Simulation summary

Q: What does r²SCAN give for the magnesium silver scandium selenide MgAgScSe3 (space group Cm, #8) (on the lattice of MgAgGaSe3)?
A: The mean NN distance is 2.513 Å and the average Sc-site bond length (4 nearest neighbors) is 2.532 Å.

Q: What does HSE06+D3 give for the lanthanum lead iodide La2PbI2 (space group R-3m, #166) (+1% biaxial strain in the (001) plane, other dimensions held)?
A: The mean NN distance is 3.277 Å, the minimum first-shell distance around La is 3.245 Å and the d_max from La to its first coordination shell is 3.324 Å.

Task: estimate the r2SCAN+rVV10 result for GeIn2Te4 (space group R-3m, #166) (on the lattice of GeBi2Te4).
Answer: mean NN distance 2.935 Å and average In-site bond length (6 nearest neighbors) 3.055 Å

Task: estimate the HSE result for a two-dimensional (2D) nanosheet of InSiTe3 (-1.5% biaxial strain in its plane).
Answer: mean NN distance 2.553 Å, thickness t measured between outermost atomic centres 3.806 Å, minimum first-shell distance around Te 2.493 Å and d_max from Te to its first coordination shell 2.493 Å